Computed values

When Fe6CN2 (P-31m) (at 15 GPa) is calculated with PBEsol, the volume is 8.6 Å³/atom. When WCu4 (I4/m) is calculated with PBEsol, the volume is 12.3 Å³/atom. When Hg3ZnSe4 (Amm2) (+1% biaxial strain in the (100) plane) is calculated with r2SCAN, the volume is 28.1 Å³/atom. When VTi5C6 (C2/m) (-0.75% (100) biaxial strain) is calculated with PBEsol, the volume is 9.6 Å³/atom. We ran optPBE-vdW on Zr2TaMn3 (P4/mmm) and found that its volume is 15.6 Å³/atom. When Hf2Pt2GaBi (Pmn21) is calculated with r2SCAN, the volume is 21.0 Å³/atom. When Ga5C3N (P63mc) is calculated with r2SCAN, the volume is 12.2 Å³/atom. When MgHg3S4 (R3m) is calculated with r2SCAN, the volume is 25.2 Å³/atom.